According to GGA-PBEsol, CaZrO₃ (calcium zirconium oxide) in R3̄c (remark: doubtful: two programs disagree under PBEsol) has a computed band gap Eg of 3.9 eV.
At the HSE12+SOC level, LaNiZnGe (lanthanum nickel zinc germanide) in R3m shows a computed band gap Eg of 0.0 eV.
At the HSE level, In₂O₃ (indium oxide) in C2/m shows a computed band gap Eg of 2.5 eV. When In2O3 (cubic, Ia-3) is measured, the band gap is 2.8 eV (direct).
At the PBEsol+DMFT level, intermetallic TaNi₂ in I4/mmm shows a computed band gap Eg of 0.0 eV.
At the HSE level, Sc2O2S in P-3m1 shows a computed band gap Eg of 3.2 eV.
At the GGA-PBEsol level, B19 IrW (-0.8% biaxial strain in the (001) plane) shows a computed band gap Eg of 0.0 eV.
According to PBE0, K2NiF4-type Rb2ZnF4 in I4/mmm has a computed band gap Eg of 7.5 eV.
According to PBEsol+SOC, Ga4AlSb4As in Imm2 has a computed band gap Eg of 0.0 eV.